DFT results

PBEsol, with HSE06's band energies run on Ag₂BeGeS₄ in I4̄, #82 finished: acoustic-phonon share of the inverse hole mobility 1/μh (nearest 5%) = 5 %, momentum relaxation time τm for holes = 13 fs, hole mobility parallel to the c axis of a uniaxial crystal = 22 cm² V⁻¹ s⁻¹, μh (best axis, full matrix elements) = 22 cm² V⁻¹ s⁻¹, p-type Seebeck coefficient magnitude predicted by that model for 10¹⁸ carriers/cm³ = 570 μV/K, hole DOS effective mass from the HSE06 band structure = 1.96 mₑ